Computed values

[optB88-vdW//r2SCAN+rVV10] amorphous Al2O3 with 7.2 OH per nm², reaction O-H* + MoO2Cl2 → O-MoO2Cl* + HCl at a full inhibitor layer of phenol (bound by phenol + OH* → C6H5O* + H2O; 3.6 per nm²), 1.11 nm² cell (remark: not checked against measurements; an unconfirmed saddle; one patch of a glass that a learned potential made; the slab has a lower form): transition-state energy (relative to the separated reactants) = 0.29 eV, activation barrier (from the adsorbed state) = 0.98 eV
[optB88-vdW//r2SCAN+rVV10] non-crystalline SiO₂ with 4.1 surface OH groups per square nanometer, reaction O-[C4H12NSi]* + MoO2Cl2 → O-MoOCl2(O[C4H12NSi])* at a full inhibitor layer of bis(dimethylamino)dimethylsilane (bound by SiMe2(NMe2)2 + H* → SiC4H12N* + C2H7N; 2.1 per nm²), 1.45 nm² periodic slab model (remark: not checked against measurements; one patch of a glass that a learned potential made; the slab has a lower form): transition-state energy (relative to the separated reactants) = 1.00 eV, activation barrier (from the adsorbed state) = 1.88 eV, reaction energy (from the separated reactants to the adsorbed products) = -0.41 eV
[r2SCAN+rVV10] Si₄₄N₆₂H₂₆ supercell representing amorphous SiN:H with 20 at% H, reaction Si-H + H2O → Si-OH + H2 of one molecule with one Si-H bond, lowest located in a site search for this bond type (remark: barely checked against measurements; the glass is a bond-switching model; probably about 0.2 eV too low, to judge by coupled cluster on molecules): transition-state energy (relative to the free gas and the empty glass) = 0.61 eV
[optB88-vdW//r2SCAN+rVV10] pristine W(110), reaction Ru(tmm)(CO)3 → Ru(tmm)(CO)2* + CO* (Ru(tmm)(CO)3 = tricarbonyl(trimethylenemethane)ruthenium) at a full inhibitor layer of butanethiol (bound by BuSH → C4H9* + S* + ½ H2; 2.7 per nm²), less one molecule per cell,, 1.48 nm² periodic slab model (remark: not checked against measurements; an unconfirmed saddle; the inhibitors move aside, over an unknown barrier): transition-state energy (relative to the separated reactants) = -2.53 eV, activation barrier (from the adsorbed state) = 0.95 eV, shift of the transition-state energy by the inhibitor (inhibited less uninhibited surface, each at its best site) = 2.03 eV
[r2SCAN+rVV10] amorphous HfO2 with 6.7 OH per nm², reaction Hf(NEtMe)4 → HfC12H32N4(H)* (in which the surface's O-H bond parts, with what it took from the surface in brackets; Hf(NEtMe)4 = tetrakis(ethylmethylamido)hafnium) at a full inhibitor layer of butanethiol (bound by BuSH + OH* → C4H9S* + H2O; 3.3 per nm²), 1.19 nm² cell (remark: not checked against measurements; from a constrained structure, not a true saddle; one patch of a glass that a learned potential made; the top may be a constrained point on the way into the layer): transition-state energy (relative to the separated reactants) = -0.35 eV, shift of the transition-state energy by the inhibitor (inhibited less uninhibited surface, each at its best site) = 1.26 eV
[HSE06-D3(BJ)//r2SCAN+rVV10] amorphous TiO2 with 4.1 OH per nm², reaction [C4H9O3P]H* + MoCl5 → [C4H9O3P]MoCl4* + HCl at a full inhibitor layer of butylphosphonic acid (bound by BuPO3H2 + OH* → PC4H10O3* + H2O; 3.4 per nm²), 1.46 nm² cell (remark: not checked against measurements; from a constrained structure, not a true saddle; one patch of a glass that a learned potential made; the products lie above the transition state): transition-state energy (relative to the separated reactants) = -0.36 eV
[rev-vdW-DF2//r2SCAN+rVV10] Cu2O(100) with 5.6 bridging OH per nm² (a model of copper's native oxide), reaction [C2H3O2]* + MoCl5 → Cl* + [C2H3O2]MoCl4* at a full inhibitor layer of acetic acid (bound by AcOH + OH* → C2H3O2* + H2O; 5.6 per nm²), 1.43 nm² cell (remark: not checked against measurements; its electronic state is in doubt; the top may be a constrained point on the way into the layer): transition-state energy (relative to the separated reactants) = -0.12 eV
[rev-vdW-DF2 on r2SCAN+rVV10 geometries] glassy SiO_x at x = 1.75 (Si₄₀O₇₀ structural model), reaction Si-Si + H2O → Si-OH + H-Si of one molecule with one Si-Si bond, averaged over 3 representative bonds (remark: barely checked against measurements; the glass is a bond-switching model; probably about 0.2 eV too low, to judge by coupled cluster on molecules; many such bonds gave no path): transition-state energy (relative to the free gas and the empty glass) = 1.72 eV, activation barrier (from the molecule's lowest state beside the bond) = 1.92 eV
[rev-vdW-DF2 on r2SCAN+rVV10 geometries] hydrogenated amorphous silicon-carbon alloy (a-SiC:H) with 42 at.% H (model composition Si₄₀C₄₄H₆₀), reaction Si-C + H2O → Si-OH + H-C of one molecule with one Si-C bond, at one 1.91 Å bond picked for a low product, with the attacked Si bonded to 1 H and 3 C, and the leaving C to 1 H and 3 Si at angles of 101°, 103° and 131° to the bond (remark: barely checked against measurements; the glass is a bond-switching model; probably about 0.2 eV too low, to judge by coupled cluster on molecules): transition-state energy (relative to the free gas and the empty glass) = 1.26 eV, activation barrier (from the molecule's lowest state beside the bond) = 1.34 eV
[r2SCAN+rVV10] bare Ru(0001), reaction HfCp2Me2 → C12H15Hf* + H* (by C-H scission; HfCp2Me2 = bis(cyclopentadienyl)dimethylhafnium) at a full inhibitor layer of pyridine (bound by pyridine → pyridine*; 2.5 per nm²), less one molecule per cell,, 1.57 nm² cell (remark: not checked against measurements): transition-state energy (relative to the separated reactants) = -1.18 eV, activation barrier (from the adsorbed state) = 0.44 eV, shift of the transition-state energy by the inhibitor (inhibited less uninhibited surface, each at its best site) = 0.21 eV, reaction energy (from the separated reactants to the adsorbed products) = -2.14 eV
[optB88-vdW//r2SCAN+rVV10] pristine Cu(111), reaction RuO4 → RuO3* + O* at a full inhibitor layer of aniline (bound by aniline → C6H6N* + ½ H2; 5.4 per nm²), less one molecule per cell,, 1.48 nm² periodic slab model (remark: not checked against measurements; from a constrained structure, not a true saddle; the top may be a constrained point on the way into the layer): transition-state energy (relative to the separated reactants) = 0.39 eV, shift of the transition-state energy by the inhibitor (inhibited less uninhibited surface, each at its best site) = 2.29 eV
[HSE06-D3(BJ)//r2SCAN+rVV10] monoclinic ZrO₂(-111), hydroxylated (4.5 bridging OH per nm²), reaction O-H* + Hf(NEtMe)4 → O-Hf(NEtMe)3* + HNEtMe (Hf(NEtMe)4 = tetrakis(ethylmethylamido)hafnium), 1.33 nm² periodic slab model (remark: r2SCAN+rVV10 missed its lab check on barriers): transition-state energy (relative to the separated reactants) = -2.37 eV